| formula | space group | case | functional | remark | result |
|---|---|---|---|---|---|
| cubic LiRh2Sn | Fm-3m | - | r2SCAN meta-GGA | - | average DOS within approximately ±0.2 eV of the Fermi level 0.293 states/eV per atom; average band velocity magnitude at EF 7.736 10⁵ m/s |
| tetragonal Na2CuPS4 | I-4 | - | HSEsol | - | c44 21.04 GPa; isotropic Poisson ratio (VRH) 0.375; longitudinal wave velocity of the polycrystalline aggregate 4.247 km/s; transverse wave speed cT in a polycrystalline solid 1.897 km/s; elastic-constant Debye temperature TD 232.8 K |
| hexagonal RbScTe2 | P63/mmc | +0.8% biaxial strain parallel to (0001) | MS2 | - | energy difference ΔE with respect to the unstrained lattice 0.661 meV per atom; average in-plane stress (tensile positive) 0.488 GPa |
| tetragonal RbK2ReO4 | I-4 | +0.8% biaxial strain parallel to (001) | LC-ωPBE | - | theoretical minimum vertical band gap 9.261 eV; energy difference ΔE with respect to the unstrained lattice 0.526 meV per atom; average in-plane stress (tensile positive) 0.538 GPa |
| rhombohedral Ba2GaAl | R3m | - | rVV10 | - | average DOS within approximately ±0.2 eV of the Fermi level 0.721 states/eV per atom |
| tetragonal Cu2ZnHfSe4 | I-42m | - | B3PW91 | - | theoretical electronic band gap 2.28 eV |
| Hf2TiSnS4Se4 | C2/m | - | r2SCAN+D3(BJ) | doubtful: the cell and its end members may not have kept one structure | mixing energy relative to HfTiS2Se2 and HfSnS2Se2 in the P-3m1 structure 21.73 meV per atom |
| cubic ScAlF6 | Fm-3m | using the YAlF6 cell parameters | DD-RSH-CAM | - | theoretical minimum vertical band gap 14.12 eV |
| CsCl-type RhIn | Pm-3m | -3% biaxial strain in (001), no Poisson relaxation | HSE03 | - | theoretical electronic band gap 0.00 eV |
| CaPbSe2 | P4/mmm | - | HSE06 hybrid DFT | - | theoretical electronic band gap 1.14 eV |
| hexagonal diamond Sn | P63/mmc | -0.5% biaxial strain in the (0001) plane | r2SCAN meta-GGA | - | out-of-plane strain ε⊥ for the (0001) orientation 0.214 % |
| trigonal Mg2Cd3HgS6 | P3m1 | - | mBEEF | - | harmonic mean of the directional hole effective masses 0.484 m0 |
| orthorhombic CrNi2 | Cmcm | - | DFT (PBEsol) | - | ΔHf -0.04 eV per atom |
| trigonal CdMgSSe | P3m1 | - | HSE06 hybrid DFT | - | ΔHf -1.12 eV per atom |
| Pb2Zn3S2Se3 | R3m | - | PET-OMAD-S (machine-learned potential) | without LO-TO splitting | maximum zone-center phonon frequency (no LO-TO splitting) 280 1/cm |
| rhombohedral LaBiAl2O6 | R3 | +3% biaxial strain in (0001), no Poisson relaxation | DFT-LDA | - | energy difference ΔE with respect to the unstrained lattice 26.61 meV per atom; average in-plane stress (tensile positive) 12.54 GPa |
| tetragonal Ag4TiTe4 | I-42m | - | BLYP | - | atomic volume 33.1 A^3/atom |
| orthorhombic Cr4N | Cmmm | external pressure of 7.5 GPa | PBEsol+DMFT | - | highest long-lived on-site d-electron moment in the paramagnetic (PM) phase 0.461 μ_B; maximum equal-time d-shell moment 2.085 μ_B; ratio of the quasiparticle effective mass to the band mass 1.470 |
| BaSrZn4In2Ga2 | Amm2 | - | PET-OMat-S (machine-learned potential) | - | polycrystalline shear modulus in the Voigt-Reuss-Hill approximation 20.91 GPa; Young's modulus (Voigt–Reuss–Hill average) 53.91 GPa; isotropic Poisson ratio (VRH) 0.289; longitudinal wave velocity of the polycrystalline aggregate 3.442 km/s; transverse wave speed cT in a polycrystalline solid 1.875 km/s; elastic-constant Debye temperature TD 216.2 K |
| monoclinic ZnN2F2 | C2/m | - | HSE06+D3(BJ) | doubtful | harmonic mean of the directional hole effective masses 4.042 m0 |
| AgPd | P4/mmm | 3 + 3 superlattice | SG4 | - | atomic volume 15.5 A^3/atom |
| trigonal Hg3SSe2 | P3m1 | external pressure of 4 GPa | DFT-LDA | - | atomic volume 25.3 A^3/atom |
| orthorhombic CuSiO3 | Pmma | - | LC-ωPBE | not the ground state | highest spin magnetic moment among all atomic sites 0.770 μ_B |
| BaHOCl | P63mc | - | r2SCAN+D3(BJ) | - | static dielectric constant κ 6.7 |
| Cd2SnO4 | Pbam | - | DD-PBE0 | - | theoretical electronic band gap 2.44 eV |
| Lu2Si2O7 | Fd-3m | - | OFR2 | - | electron band mass 1.16 m0 |
| hexagonal ScHBr2 | P63/mmc | - | HSE06+D3(BJ) | - | atomic volume 18.4 A^3/atom |
| orthorhombic BaIn2 | Imma | - | rev-vdW-DF2 | - | theoretical electronic band gap 0.00 eV |
| monoclinic Ti6LiZn2Sn3 | C2/m | - | r2SCAN meta-GGA | - | atomic volume 17.2 A^3/atom |
| Pt2Au3 | R-3m | -1% biaxial strain in the (0001) plane | r2SCAN meta-GGA | - | lattice parameter a 2.812 Å; c lattice constant 35.87 Å; mass density 19.90 g/cm³; average nearest-neighbor distance ⟨dNN⟩ 2.812 Å; shortest Au–neighbor distance in the first coordination shell 2.812 Å; longest Au–neighbour distance in the first coordination sphere 2.943 Å |
| tetragonal GaIn2AlN4 | I-4 | - | PET-OMAD-S (machine-learned potential) | - | incompressibility 159 GPa |
| rhombohedral CdZnS2 | R3m | -2.4% axial strain along [0001] at fixed cross-section | r2SCAN+rVV10 | - | theoretical minimum vertical band gap 1.876 eV |